Calculated properties

- free-standing monolayer h-BN with a single B vacancy, at 6% biaxial tension, in a periodic sheet of 71 atoms: r2SCAN+rVV10 highest filled level relative to the vacuum -6.23 eV, lowest empty level relative to the vacuum -4.73 eV
- lone Ag adatom on a suspended 1H-MoS2 sheet, one layer thick, with a 21.8° tilt boundary of pentagons and heptagons with Mo-Mo bonds, where it lands, in a periodic sheet of 120 atoms: r2SCAN+rVV10 (remark: the cell has a second, opposite boundary) highest filled level relative to the vacuum (on the atom's side) -5.29 eV, lowest empty level relative to the vacuum (on the atom's side) -5.14 eV
- free-standing pristine monolayer InSe: r2SCAN+rVV10 highest filled level relative to the vacuum -6.32 eV, lowest empty level relative to the vacuum -4.19 eV
- one silver atom on an unsupported 1H-phase MoSe2 monolayer with one selenium vacancy on the upper side, where it lands from above, in a periodic sheet of 80 atoms: r2SCAN+rVV10 highest filled level relative to the vacuum (on the atom's side) -4.76 eV, lowest empty level relative to the vacuum (on the atom's side) -4.37 eV
- single Mo adatom on free-standing monolayer h-BN with one B monovacancy under 4% biaxial tensile strain, where it lands, in a periodic sheet of 71 atoms: r2SCAN+rVV10 highest filled level relative to the vacuum (on the atom's side) -4.46 eV, lowest empty level relative to the vacuum (on the atom's side) -1.96 eV
- one Mn atom on free-standing pristine monolayer 1H-MoSe2, where it lands, in a periodic sheet of 81 atoms: HSE06+rVV10 on r2SCAN+rVV10 geometries highest filled level relative to the vacuum (on the atom's side) -4.25 eV, lowest empty level relative to the vacuum (on the atom's side) -3.75 eV
- isolated Ti atom on substrate-free 1H-MoSe2 single layer with two side-by-side through-thickness Se divacancies, where it lands, in a periodic sheet of 77 atoms: r2SCAN+rVV10 highest filled level relative to the vacuum (on the atom's side) -5.14 eV, lowest empty level relative to the vacuum (on the atom's side) -4.71 eV
- one Fe atom on free-standing pristine monolayer 1T-ZrS2, where it lands, in a periodic sheet of 48 atoms: HSE06+rVV10 on r2SCAN+rVV10 geometries highest filled level relative to the vacuum (on the atom's side) -5.78 eV, lowest empty level relative to the vacuum (on the atom's side) -4.82 eV
- lone aluminum atom on a free-standing one-layer 1T-HfS2 membrane with one missing S atom in the top face, where it lands from above, in a periodic sheet of 47 atoms: r2SCAN+rVV10 highest filled level relative to the vacuum (on the atom's side) -5.01 eV, lowest empty level relative to the vacuum (on the atom's side) -4.89 eV
- single Pd adatom on free-standing monolayer h-BN with an H-terminated six-atom ring vacancy (6 rim atoms, one H each), where it lands, in a periodic sheet of 72 atoms: HSE06+rVV10 on r2SCAN+rVV10 geometries highest filled level relative to the vacuum (on the atom's side) -5.50 eV, lowest empty level relative to the vacuum (on the atom's side) -1.65 eV
- Mo single atom + V_S(top) + V_S(bottom), nearest pair, in free-standing 1T-SnS2 monolayer, where it lands, in a periodic sheet of 46 atoms: r2SCAN+rVV10 highest filled level relative to the vacuum (on the atom's side) -6.04 eV, lowest empty level relative to the vacuum (on the atom's side) -5.22 eV
- one rhodium atom on an unsupported 1H-phase MoS2 monolayer with one sulfur vacancy on the upper side, where it lands from above, in a periodic sheet of 80 atoms: HSE06+rVV10 on r2SCAN+rVV10 geometries highest filled level relative to the vacuum (on the atom's side) -6.27 eV, lowest empty level relative to the vacuum (on the atom's side) -4.41 eV
- W adatom on free-standing single-layer hexagonal BN with a four-atom vacancy (one N plus its three nearest neighbours) and 6 O-substituted rim atoms, where it lands, in a periodic sheet of 68 atoms: HSE06+rVV10 on r2SCAN+rVV10 geometries highest filled level relative to the vacuum (on the atom's side) -3.84 eV, lowest empty level relative to the vacuum (on the atom's side) -1.65 eV
- one Pb atom on free-standing pristine monolayer InSe, where it lands, in a periodic sheet of 64 atoms: HSE06+rVV10 on r2SCAN+rVV10 geometries highest filled level relative to the vacuum (on the atom's side) -5.02 eV, lowest empty level relative to the vacuum (on the atom's side) -3.64 eV
- Fe adatom on free-standing 1H-MoTe2 monolayer with a Mo monovacancy, where it lands, in a periodic sheet of 62 atoms: r2SCAN+rVV10 highest filled level relative to the vacuum (on the atom's side) -4.75 eV, lowest empty level relative to the vacuum (on the atom's side) -4.35 eV
- single Fe atom on Se-deficient freestanding monolayer InSe, one Se atom removed from the top surface, where it lands from above, in a periodic sheet of 63 atoms: HSE06+rVV10 on r2SCAN+rVV10 geometries highest filled level relative to the vacuum (on the atom's side) -5.50 eV, lowest empty level relative to the vacuum (on the atom's side) -4.50 eV
- lone Al adatom on a suspended 1H-MoS2 sheet, one layer thick, with a 21.8° tilt boundary of pentagons and heptagons with Mo-Mo bonds, where it lands, in a periodic sheet of 120 atoms: HSE06+rVV10 on r2SCAN+rVV10 geometries (remark: the cell has a second, opposite boundary) highest filled level relative to the vacuum (on the atom's side) -5.62 eV, lowest empty level relative to the vacuum (on the atom's side) -5.13 eV
- isolated potassium atom on a free-standing hexagonal BN monolayer with a divacancy, where it lands, in a periodic sheet of 70 atoms: HSE06+rVV10 on r2SCAN+rVV10 geometries highest filled level relative to the vacuum (on the atom's side) -5.26 eV, lowest empty level relative to the vacuum (on the atom's side) -2.51 eV
- isolated Ru atom on suspended defect-free single-layer h-BN, strained 2% biaxially in tension, where it lands, in a periodic sheet of 72 atoms: HSE06+rVV10 on r2SCAN+rVV10 geometries highest filled level relative to the vacuum (on the atom's side) -4.87 eV, lowest empty level relative to the vacuum (on the atom's side) -2.48 eV
- lone Sn adatom on a suspended h-BN sheet, one layer thick, with one SW defect, where it lands from above, in a periodic sheet of 72 atoms: r2SCAN+rVV10 (remark: the atom heals the defect) highest filled level relative to the vacuum (on the atom's side) -5.12 eV, lowest empty level relative to the vacuum (on the atom's side) -2.55 eV
- single Co atom on unsupported 1H-phase MoSe2 monolayer with one substitutional O at an upper-face Se site, where it lands from above, in a periodic sheet of 81 atoms: HSE06+rVV10 on r2SCAN+rVV10 geometries highest filled level relative to the vacuum (on the atom's side) -4.38 eV, lowest empty level relative to the vacuum (on the atom's side) -3.83 eV
- one Cr atom on a freestanding ML h-BN membrane with a tetra-vacancy (N site and its three nearest-neighbour sites empty), where it lands, in a periodic sheet of 68 atoms: r2SCAN+rVV10 highest filled level relative to the vacuum (on the atom's side) -5.85 eV, lowest empty level relative to the vacuum (on the atom's side) -5.45 eV
- one Mo atom on free-standing monolayer 1H-MoSe2 with O in place of one Se of the upper face, where it lands from above, in a periodic sheet of 81 atoms: HSE06+rVV10 on r2SCAN+rVV10 geometries highest filled level relative to the vacuum (on the atom's side) -4.77 eV, lowest empty level relative to the vacuum (on the atom's side) -3.87 eV
- Fe single atom + V_S(top) + V_S(bottom), nearest pair, in free-standing 1T-SnS2 monolayer, where it lands, in a periodic sheet of 46 atoms: HSE06+rVV10 on r2SCAN+rVV10 geometries highest filled level relative to the vacuum (on the atom's side) -6.29 eV, lowest empty level relative to the vacuum (on the atom's side) -5.06 eV
- one Bi atom on free-standing monolayer h-BN with a single N vacancy, where it lands from above, in a periodic sheet of 71 atoms: r2SCAN+rVV10 highest filled level relative to the vacuum (on the atom's side) -5.37 eV, lowest empty level relative to the vacuum (on the atom's side) -2.05 eV
- lone V atom on free-standing trigonal-prismatic (1H) monolayer MoS2 with two O replacing the stacked S pair of one column, where it lands, in a periodic sheet of 81 atoms: HSE06+rVV10 on r2SCAN+rVV10 geometries highest filled level relative to the vacuum (on the atom's side) -5.32 eV, lowest empty level relative to the vacuum (on the atom's side) -4.41 eV
- one Ru atom on free-standing monolayer 1H-MoSe2 with a vacancy of one Mo and three of its Se neighbours (cut from the upper face), where it lands from above, in a periodic sheet of 77 atoms: r2SCAN+rVV10 highest filled level relative to the vacuum (on the atom's side) -5.22 eV, lowest empty level relative to the vacuum (on the atom's side) -4.78 eV
- one Ir atom on free-standing monolayer 1H-WSe2 with two neighbouring Se vacancies in the upper face, where it lands from above, in a periodic sheet of 79 atoms: r2SCAN+rVV10 highest filled level relative to the vacuum (on the atom's side) -4.93 eV, lowest empty level relative to the vacuum (on the atom's side) -4.25 eV
- one zinc atom on an unsupported, defect-free monolayer of 1H-WSe2, where it lands, in a periodic sheet of 81 atoms: HSE06+rVV10 on r2SCAN+rVV10 geometries highest filled level relative to the vacuum (on the atom's side) -5.58 eV, lowest empty level relative to the vacuum (on the atom's side) -3.51 eV
- single Sn atom on unsupported 1H-phase WS2 monolayer with one substitutional O at an upper-face S site, where it lands from above, in a periodic sheet of 81 atoms: HSE06+rVV10 on r2SCAN+rVV10 geometries highest filled level relative to the vacuum (on the atom's side) -4.40 eV, lowest empty level relative to the vacuum (on the atom's side) -3.85 eV
- one W atom on free-standing single-layer 1H-MoS2 with a lone substitutional Nb on one Mo position, where it lands, in a periodic sheet of 81 atoms: HSE06+rVV10 on r2SCAN+rVV10 geometries highest filled level relative to the vacuum (on the atom's side) -5.22 eV, lowest empty level relative to the vacuum (on the atom's side) -4.27 eV
- one Nb atom on free-standing monolayer h-BN with a four-atom hole (one N and its three neighbours), where it lands, in a periodic sheet of 68 atoms: HSE06+rVV10 on r2SCAN+rVV10 geometries highest filled level relative to the vacuum (on the atom's side) -6.38 eV, lowest empty level relative to the vacuum (on the atom's side) -4.47 eV